Relaxed structures from a DFT study of these cases:
- MoO2Cl2 adsorbed on a full inhibitor layer of 1-octanethiol (bound by OctSH → C8H17S* + ½ H2; 5.9 per nm²) on bare Mo(110)
- the reaction MoO2Cl2 → MoO2Cl* + Cl* at a full inhibitor layer of 1-octanethiol (bound by OctSH → C8H17S* + ½ H2; 5.9 per nm²) on bare Mo(110)
- the reaction MoO2Cl2 → MoO2Cl2* (between the inhibitors) at a full inhibitor layer of 1-octanethiol (bound by OctSH → C8H17S* + ½ H2; 5.9 per nm²) on bare Mo(110)
- the reaction [C8H17S]* + MoO2Cl2 → Cl* + [C8H17S]MoO2Cl* at a full inhibitor layer of 1-octanethiol (bound by OctSH → C8H17S* + ½ H2; 5.9 per nm²) on bare Mo(110)
- MoO2Cl2 adsorbed on a full inhibitor layer of 1-octanethiol (bound by OctSH → C8H17S* + ½ H2; 5.9 per nm²), less one molecule per cell, on bare Mo(110)
- the reaction MoO2Cl2 → MoO2Cl2* (between the inhibitors) at a full inhibitor layer of 1-octanethiol (bound by OctSH → C8H17S* + ½ H2; 5.9 per nm²), less one molecule per cell, on bare Mo(110)
- the reaction MoO2Cl2 → MoOCl2* + O* at a full inhibitor layer of 1-octanethiol (bound by OctSH → C8H17S* + ½ H2; 5.9 per nm²), less one molecule per cell, on bare Mo(110)
- the reaction [C8H17S]* + MoO2Cl2 → Cl* + [C8H17S]MoO2Cl at a full inhibitor layer of 1-octanethiol (bound by OctSH → C8H17S* + ½ H2; 5.9 per nm²), less one molecule per cell, on bare Mo(110)

They can include metastable forms and reference structures, such as a clean host or a free molecule. Learned potentials proposed many of the starting structures, and made any amorphous part.

A slab (C72Cl2H153Mo89O2S9), relaxed in r2SCAN+rVV10 with the first 44 atoms held:
327
Lattice="12.9631 0 0 -6.1003 11.8623 0 0 0 37.5" pbc="T T F"
Mo 6.482 0 6
Mo 9.15 0.539 6
Mo 11.819 1.078 6
Mo 1.525 1.618 6
Mo 4.194 2.157 6
Mo 6.863 2.696 6
Mo 9.532 3.235 6
Mo -0.762 3.774 6
Mo 1.906 4.314 6
Mo 4.575 4.853 6
Mo 7.244 5.392 6
Mo -3.05 5.931 6
Mo -0.381 6.47 6
Mo 2.288 7.01 6
Mo 4.957 7.549 6
Mo 7.625 8.088 6
Mo -2.669 8.627 6
Mo 0 9.166 6
Mo 2.669 9.706 6
Mo 5.338 10.245 6
Mo -4.957 10.784 6
Mo -2.288 11.323 6
Mo 0 0 8.223
Mo 2.669 0.539 8.223
Mo 5.338 1.078 8.223
Mo 8.007 1.618 8.223
Mo 10.676 2.157 8.223
Mo 0.381 2.696 8.223
Mo 3.05 3.235 8.223
Mo 5.719 3.774 8.223
Mo 8.388 4.314 8.223
Mo -1.906 4.853 8.223
Mo 0.763 5.392 8.223
Mo 3.431 5.931 8.223
Mo 6.1 6.47 8.223
Mo 8.769 7.01 8.223
Mo -1.525 7.549 8.223
Mo 1.144 8.088 8.223
Mo 3.813 8.627 8.223
Mo 6.482 9.166 8.223
Mo -3.813 9.706 8.223
Mo -1.144 10.245 8.223
Mo 1.525 10.784 8.223
Mo 4.194 11.323 8.223
Mo 11.803 1.093 10.423
Mo 1.538 1.597 10.433
Mo 6.839 2.714 10.424
Mo 9.548 3.223 10.441
Mo 1.882 4.338 10.434
Mo 9.892 5.961 10.442
Mo 4.949 7.568 10.44
Mo 2.653 9.714 10.442
Mo 5.348 10.235 10.448
Mo -2.304 11.33 10.427
Mo 0.392 11.842 10.44
Mo 9.158 0.54 10.451
Mo 4.19 2.156 10.451
Mo -0.775 3.778 10.462
Mo 4.587 4.855 10.484
Mo 7.231 5.393 10.472
Mo -0.394 6.471 10.454
Mo 2.286 7 10.456
Mo 7.603 8.092 10.463
Mo -2.667 8.615 10.457
Mo 0.013 9.159 10.467
Mo -4.944 10.781 10.46
Mo 8 1.608 12.547
Mo 5.358 1.032 12.56
Mo 0.38 2.659 12.574
Mo 3.015 3.21 12.554
Mo 8.388 4.285 12.575
Mo -1.882 4.822 12.602
Mo 1.151 8.087 12.599
Mo 3.844 8.593 12.598
Mo -3.79 9.697 12.59
Mo -1.121 10.22 12.579
Mo 4.229 11.301 12.561
Mo -6.081 11.854 12.568
Mo 2.683 0.542 12.747
Mo 0.801 5.388 12.679
Mo 3.42 5.945 12.65
Mo 6.128 6.441 12.661
Mo 8.837 6.998 12.662
Mo -1.526 7.533 12.691
Mo 6.5 9.147 12.698
Mo 1.555 10.796 12.728
Mo 10.636 2.115 12.766
Mo 5.664 3.703 12.755
S 9.221 0.697 14.39
S 4.208 2.207 14.371
S -0.985 3.498 14.393
S 6.983 4.981 14.404
S -4.769 11.121 14.437
S 0.23 9.611 14.468
S 5.172 8.231 14.587
S 2.184 5.387 14.702
S -2.781 6.838 14.697
H 2.418 7.667 15.545
H -2.565 9.084 15.621
H 5.383 10.402 15.64
H 0.213 11.603 15.769
H 1.279 1.154 15.854
H 9.045 2.45 15.956
H 4.058 3.847 16.044
H -0.945 5.166 16.033
C 2.115 6.716 15.991
C -2.845 8.115 16.042
C 5.131 9.413 16.032
C 1.208 0.09 16.1
C 9.055 1.368 16.119
C 4.068 2.759 16.135
C -1.042 4.085 16.149
H 7.12 6.631 16.057
C 0.12 10.557 16.074
C 6.948 5.559 16.16
H 1.07 6.794 16.306
H -3.89 8.168 16.365
H 4.086 9.422 16.356
H -0.903 10.391 16.422
H -5.911 11.75 16.44
H 8.061 1.062 16.453
H 3.073 2.444 16.456
H 10.906 3.876 16.497
H 5.921 5.411 16.502
H 6.134 2.451 16.633
H 0.997 3.618 16.617
H 8.956 4.985 16.643
H 11.119 1.134 16.655
H 2.145 10.305 16.728
H -2.858 11.664 16.717
H 4.052 6.264 16.758
H -0.898 7.673 16.813
H 7.089 8.971 16.777
C 10.132 0.949 17.096
C 5.147 2.284 17.082
C 0.012 3.545 17.092
C 7.962 4.948 17.105
C 3.021 6.29 17.132
C 6.054 8.954 17.142
C 1.133 10.156 17.123
C -3.867 11.52 17.123
C -1.935 7.663 17.171
H 5.056 1.208 17.262
H -0.167 2.488 17.316
H 7.73 3.896 17.303
H 1.036 9.087 17.338
H -3.974 10.449 17.325
H 3.967 11.734 17.283
H 2.771 5.261 17.421
H -2.163 6.618 17.413
H 5.828 7.911 17.39
H 0.223 5.415 18.131
H 3.234 8.2 18.117
H 7.19 0.161 18.205
H 2.223 1.514 18.221
H 10.125 2.788 18.218
H 5.202 4.117 18.209
H 8.217 6.789 18.182
H -1.821 9.541 18.233
H 6.171 10.839 18.193
C 2.067 0.447 18.421
C 9.984 1.717 18.409
C 5.025 3.052 18.4
C -0.018 4.372 18.377
C 7.952 5.748 18.407
C 2.952 7.171 18.369
C -2.052 8.491 18.443
C 5.94 9.79 18.411
C 0.948 10.956 18.411
H 1.914 7.219 18.725
H 1.028 0.359 18.762
H 8.952 1.614 18.768
H 3.988 2.986 18.754
H -1.045 4.39 18.765
H 6.926 5.782 18.795
H -3.093 8.477 18.789
H 4.899 9.778 18.757
H -0.09 10.854 18.751
H 1.945 3.879 19.121
H 9.906 5.214 19.147
H 4.883 6.628 19.146
H 4.034 0.044 19.202
H 11.967 1.318 19.155
H 6.989 2.601 19.163
H -0.104 8.002 19.215
H 7.887 9.306 19.188
H 2.92 10.596 19.193
C 2.992 0.002 19.546
C 10.931 1.274 19.516
C 5.948 2.579 19.512
C 0.908 3.892 19.484
C 8.868 5.229 19.507
C 3.842 6.658 19.494
C 6.844 9.291 19.532
C 1.88 10.529 19.537
C -1.147 7.983 19.558
H 0.666 2.856 19.747
H 8.612 4.19 19.746
H 3.573 5.618 19.723
H 6.612 8.241 19.746
H 10.74 0.223 19.761
H 5.731 1.532 19.752
H -1.377 6.929 19.76
H 1.707 9.472 19.77
H -3.306 10.813 19.785
H 11.011 3.17 20.53
H 6.049 4.474 20.527
H 1.061 5.804 20.459
H 9.024 7.122 20.52
H 4.01 8.534 20.533
H 8.005 0.553 20.574
H 3.057 1.894 20.569
H -1.054 9.84 20.64
H 6.952 11.159 20.595
C 0.812 4.769 20.726
C 2.84 0.845 20.805
C 10.797 2.122 20.774
C 5.816 3.429 20.769
C 8.774 6.082 20.767
C 3.755 7.492 20.762
C -1.27 8.785 20.846
C 6.722 10.108 20.81
C 1.713 11.36 20.802
H 1.79 0.823 21.126
H 9.751 2.102 21.108
H 4.767 3.427 21.094
H -0.234 4.793 21.061
H 7.729 6.101 21.103
H 2.713 7.509 21.108
H 5.677 10.095 21.146
H 0.666 11.312 21.13
H -2.313 8.757 21.188
H 4.772 0.402 21.64
H -0.223 1.694 21.594
H 7.745 2.955 21.589
H 2.743 4.314 21.559
H -2.257 5.626 21.601
H 5.693 7.004 21.556
H 0.682 8.337 21.629
H -4.301 9.646 21.614
H 3.661 10.96 21.62
C 11.692 1.678 21.922
C 6.697 2.969 21.92
C 1.693 4.318 21.881
C 9.654 5.611 21.916
C 4.646 6.991 21.888
C 7.615 9.619 21.942
C 2.614 10.919 21.947
C 3.722 0.395 21.961
C -0.363 8.295 21.965
H 1.456 3.28 22.142
H 9.424 4.565 22.15
H 4.414 5.94 22.102
H 11.473 0.634 22.176
H 6.452 1.932 22.179
H -0.569 7.237 22.169
H 7.394 8.566 22.155
H 2.416 9.867 22.186
H -2.607 11.214 22.212
H 1.75 6.239 22.835
H 8.72 0.956 22.948
H 3.776 2.307 22.938
H -1.23 3.592 22.895
H 6.784 4.886 22.879
H -3.285 7.51 22.918
H 4.69 8.866 22.936
H -0.348 10.161 23.026
H -5.304 11.495 22.984
C 1.551 5.199 23.116
C 3.571 1.263 23.203
C 11.541 2.547 23.164
C 6.578 3.846 23.159
C 9.49 6.461 23.171
C 4.51 7.809 23.165
C -0.51 9.1 23.249
C 7.466 10.441 23.215
C 2.447 11.766 23.201
H 2.525 1.238 23.531
H 10.497 2.51 23.497
H 5.544 3.829 23.523
H 0.507 5.174 23.451
H 8.445 6.412 23.499
H 3.474 7.748 23.519
H 1.404 11.707 23.536
H -1.546 9.022 23.602
H 6.423 10.393 23.551
H 8.548 3.392 23.936
H 3.514 4.803 23.945
H 5.524 0.856 24.044
H 0.54 2.183 24.007
H -1.514 6.094 24.024
H 6.494 7.443 23.96
H 1.479 8.744 24.031
H -3.532 10.041 24.034
H 4.418 11.421 24.03
C -0.509 2.138 24.309
C 7.512 3.424 24.283
C 2.467 4.792 24.259
C -2.566 6.04 24.317
C 5.449 7.353 24.269
C -4.579 9.99 24.342
C 3.371 11.355 24.337
C 4.475 0.844 24.353
C 0.439 8.66 24.354
H 5.274 6.303 24.515
H 12.249 1.115 24.634
H 2.25 3.779 24.606
H 10.192 5.014 24.628
H 0.268 7.619 24.636
H 8.176 8.958 24.636
H 3.185 10.325 24.648
H 7.255 2.43 24.658
H -1.858 11.693 24.69
H 7.464 4.116 25.124
H 2.377 5.465 25.113
H 9.342 0.134 25.211
H 4.377 1.52 25.203
H -0.632 2.794 25.172
H -2.701 6.684 25.189
H 5.318 7.937 25.181
H -4.694 10.618 25.228
H 0.321 9.271 25.251
O 4.924 4.006 26.231
Cl 7.152 6.164 27.227
O 3.889 6.391 27.177
Mo 5.087 5.221 27.398
Cl 4.919 4.326 29.471

A slab (C72Cl2H153Mo89O2S9), relaxed in r2SCAN+rVV10 with the first 44 atoms held:
327
Lattice="12.9631 0 0 -6.1003 11.8623 0 0 0 37.5" pbc="T T F"
Mo 6.482 0 6
Mo 9.15 0.539 6
Mo 11.819 1.078 6
Mo 1.525 1.618 6
Mo 4.194 2.157 6
Mo 6.863 2.696 6
Mo 9.532 3.235 6
Mo -0.762 3.774 6
Mo 1.906 4.314 6
Mo 4.575 4.853 6
Mo 7.244 5.392 6
Mo -3.05 5.931 6
Mo -0.381 6.47 6
Mo 2.288 7.01 6
Mo 4.957 7.549 6
Mo 7.625 8.088 6
Mo -2.669 8.627 6
Mo 0 9.166 6
Mo 2.669 9.706 6
Mo 5.338 10.245 6
Mo -4.957 10.784 6
Mo -2.288 11.323 6
Mo 0 0 8.223
Mo 2.669 0.539 8.223
Mo 5.338 1.078 8.223
Mo 8.007 1.618 8.223
Mo 10.676 2.157 8.223
Mo 0.381 2.696 8.223
Mo 3.05 3.235 8.223
Mo 5.719 3.774 8.223
Mo 8.388 4.314 8.223
Mo -1.906 4.853 8.223
Mo 0.763 5.392 8.223
Mo 3.431 5.931 8.223
Mo 6.1 6.47 8.223
Mo 8.769 7.01 8.223
Mo -1.525 7.549 8.223
Mo 1.144 8.088 8.223
Mo 3.813 8.627 8.223
Mo 6.482 9.166 8.223
Mo -3.813 9.706 8.223
Mo -1.144 10.245 8.223
Mo 1.525 10.784 8.223
Mo 4.194 11.323 8.223
Mo 11.803 1.093 10.423
Mo 1.538 1.597 10.433
Mo 6.839 2.715 10.423
Mo 9.548 3.223 10.442
Mo 1.882 4.338 10.435
Mo 9.891 5.961 10.442
Mo 4.949 7.57 10.439
Mo 2.653 9.714 10.443
Mo 5.348 10.235 10.449
Mo -2.303 11.33 10.428
Mo 0.392 11.842 10.441
Mo 9.159 0.54 10.452
Mo 4.191 2.157 10.452
Mo -0.774 3.778 10.461
Mo 4.586 4.854 10.48
Mo 7.231 5.394 10.472
Mo -0.394 6.47 10.453
Mo 2.286 7.002 10.458
Mo 7.604 8.093 10.462
Mo -2.667 8.615 10.458
Mo 0.013 9.159 10.468
Mo -4.944 10.781 10.461
Mo 8.001 1.609 12.549
Mo 5.359 1.032 12.561
Mo 0.382 2.658 12.573
Mo 3.017 3.209 12.554
Mo 8.387 4.283 12.575
Mo -1.882 4.822 12.6
Mo 3.422 5.947 12.647
Mo 6.127 6.437 12.649
Mo 1.147 8.088 12.599
Mo 3.85 8.593 12.606
Mo -3.791 9.697 12.591
Mo -1.121 10.219 12.581
Mo 4.229 11.301 12.562
Mo -6.08 11.854 12.569
Mo 2.685 0.543 12.743
Mo 0.801 5.387 12.681
Mo 8.835 6.997 12.663
Mo -1.527 7.533 12.689
Mo 6.498 9.146 12.701
Mo 1.555 10.795 12.727
Mo 10.639 2.116 12.766
Mo 5.667 3.706 12.756
S 9.226 0.705 14.393
S 4.217 2.216 14.373
S -0.978 3.505 14.392
S 6.985 4.995 14.403
S -4.764 11.128 14.438
S 0.232 9.618 14.472
S 5.177 8.25 14.604
S 2.188 5.396 14.702
S -2.779 6.844 14.698
H 2.423 7.678 15.54
H -2.561 9.093 15.614
H 5.386 10.437 15.633
H 1.293 1.17 15.846
H 0.228 11.621 15.76
H 9.072 2.477 15.94
H 4.081 3.869 16.034
H -0.916 5.184 16.019
C 2.119 6.728 15.987
C -2.843 8.126 16.038
C 5.13 9.452 16.032
C 1.217 0.108 16.096
C 9.065 1.397 16.114
C 4.081 2.782 16.134
C -1.029 4.105 16.143
H 7.099 6.641 16.06
C 0.125 10.577 16.071
C 6.944 5.566 16.161
H 1.074 6.808 16.302
H 8.065 1.109 16.447
H -3.888 8.182 16.359
H 4.086 9.467 16.355
H -0.9 10.422 16.417
H -5.904 11.774 16.437
H 3.082 2.48 16.456
H 10.915 3.915 16.491
H 5.92 5.403 16.504
H 6.143 2.465 16.64
H 1.003 3.617 16.622
H 8.958 5.012 16.64
H 11.122 1.136 16.66
H 2.146 10.309 16.731
H -2.852 11.677 16.719
H 4.055 6.275 16.756
H -0.897 7.683 16.811
H 7.087 9.009 16.78
C 10.131 0.97 17.099
C 5.153 2.304 17.086
C 0.015 3.558 17.093
C 7.966 4.967 17.104
C 3.024 6.304 17.13
C 6.051 8.995 17.145
C 1.132 10.174 17.125
C -3.862 11.538 17.124
C -1.935 7.677 17.169
H 5.056 1.229 17.268
H -0.178 2.506 17.323
H 7.744 3.914 17.306
H 1.024 9.107 17.347
H -3.973 10.468 17.33
H 3.949 11.759 17.297
H 2.771 5.277 17.422
H -2.165 6.633 17.416
H 5.824 7.951 17.391
H 0.243 5.433 18.121
H 3.245 8.217 18.108
H 7.216 0.185 18.198
H 2.238 1.536 18.215
H 10.154 2.819 18.205
H 5.216 4.14 18.208
H 8.219 6.812 18.177
H -1.809 9.558 18.225
H 6.174 10.876 18.2
C 2.074 0.471 18.418
C 9.991 1.753 18.404
C 5.031 3.076 18.401
C -0.011 4.394 18.373
C 7.953 5.771 18.405
C 2.957 7.191 18.363
C -2.049 8.51 18.438
C 5.939 9.828 18.415
C 0.954 10.984 18.408
H 1.919 7.246 18.716
H -0.087 10.902 18.744
H 1.033 0.392 18.757
H 8.955 1.674 18.758
H 3.992 3.018 18.751
H -1.039 4.427 18.756
H 6.926 5.806 18.79
H -3.092 8.505 18.781
H 4.897 9.819 18.759
H 1.942 3.884 19.129
H 9.904 5.23 19.148
H 4.882 6.636 19.146
H 4.035 0.054 19.206
H 11.961 1.32 19.164
H 6.988 2.611 19.171
H -0.109 7.999 19.214
H 7.881 9.327 19.193
H 2.916 10.587 19.201
C 2.992 0.022 19.548
C 10.923 1.299 19.52
C 5.947 2.6 19.518
C 0.905 3.911 19.487
C 8.866 5.254 19.507
C 3.84 6.675 19.492
C 6.838 9.322 19.536
C 1.873 10.545 19.541
C -1.152 7.998 19.558
H 3.563 5.639 19.725
H 6.597 8.274 19.75
H 10.71 0.254 19.771
H 5.72 1.556 19.762
H 0.65 2.878 19.755
H 8.604 4.217 19.751
H -1.397 6.949 19.768
H 1.677 9.494 19.78
H -3.315 10.836 19.79
H 11.037 3.2 20.523
H 6.069 4.497 20.526
H 1.077 5.826 20.452
H 9.041 7.148 20.514
H 4.025 8.554 20.523
H 8.043 0.574 20.569
H 3.076 1.917 20.565
H -1.021 9.861 20.625
H 6.968 11.188 20.6
C 0.812 4.796 20.723
C 2.844 0.872 20.803
C 10.798 2.158 20.771
C 5.82 3.457 20.771
C 8.776 6.113 20.763
C 3.757 7.516 20.755
C -1.263 8.812 20.838
C 6.723 10.141 20.814
C 1.72 11.388 20.8
H 1.792 0.866 21.118
H 9.751 2.163 21.099
H 4.77 3.471 21.092
H -0.235 4.836 21.052
H 7.73 6.147 21.093
H 2.714 7.547 21.097
H 5.676 10.142 21.146
H 0.67 11.371 21.121
H -2.308 8.811 21.174
H 4.765 0.4 21.649
H -0.236 1.688 21.604
H 7.738 2.956 21.599
H 2.732 4.315 21.567
H -2.267 5.627 21.607
H 5.685 7.004 21.558
H 0.671 8.317 21.635
H -4.31 9.644 21.623
H 3.651 10.933 21.632
C 11.677 1.701 21.927
C 6.69 2.988 21.927
C 1.681 4.34 21.885
C 9.643 5.634 21.919
C 4.637 7.01 21.887
C 7.604 9.639 21.949
C 3.713 0.414 21.966
C -0.375 8.309 21.967
C 2.601 10.927 21.954
H 4.388 5.965 22.109
H 11.432 0.664 22.188
H 6.429 1.956 22.19
H 1.425 3.308 22.153
H 9.394 4.594 22.158
H -0.613 7.26 22.181
H 7.363 8.592 22.167
H 2.369 9.884 22.198
H -2.635 11.24 22.224
H 1.769 6.268 22.824
H 8.768 0.969 22.943
H 3.804 2.332 22.929
H -1.198 3.619 22.887
H 6.811 4.907 22.879
H -3.253 7.538 22.91
H 4.715 8.892 22.922
H -0.305 10.186 23.008
H -5.276 11.519 22.984
C 1.549 5.233 23.112
C 3.574 1.296 23.2
C 11.543 2.582 23.162
C 6.583 3.872 23.162
C 9.492 6.495 23.167
C 4.512 7.84 23.157
C -0.505 9.134 23.241
C 7.469 10.47 23.219
C 2.455 11.788 23.201
H 0.503 5.232 23.442
H 2.526 1.297 23.521
H 10.497 2.576 23.489
H 5.548 3.877 23.521
H 8.443 6.476 23.486
H 3.473 7.804 23.505
H 1.41 11.768 23.53
H -1.546 9.096 23.584
H 6.425 10.447 23.55
H 8.538 3.372 23.947
H 0.526 2.166 24.018
H 3.499 4.799 23.952
H -1.531 6.071 24.036
H 6.482 7.435 23.965
H 1.462 8.708 24.045
H -3.542 10.025 24.047
H 4.407 11.375 24.045
H 5.511 0.845 24.058
C -0.525 2.154 24.315
C 7.502 3.434 24.292
C 2.452 4.818 24.262
C -2.585 6.056 24.323
C 5.435 7.373 24.269
C 3.357 11.351 24.347
C 4.46 0.863 24.359
C 0.416 8.671 24.359
C -4.591 10.002 24.351
H 5.233 6.329 24.522
H 12.2 1.141 24.647
H 2.209 3.815 24.621
H 10.137 5.039 24.642
H 7.219 2.45 24.672
H 0.2 7.64 24.651
H 8.137 8.978 24.65
H 3.131 10.332 24.669
H -1.9 11.722 24.704
H 7.471 4.133 25.128
H 2.376 5.503 25.108
H 9.348 0.145 25.213
H 4.375 1.549 25.204
H -0.633 2.821 25.173
H -2.703 6.712 25.188
H 5.313 7.967 25.175
H 0.315 9.297 25.248
H -4.693 10.638 25.232
O 4.925 4.056 26.222
Cl 7.166 6.205 27.207
O 3.905 6.44 27.185
Mo 5.101 5.267 27.391
Cl 4.947 4.359 29.459
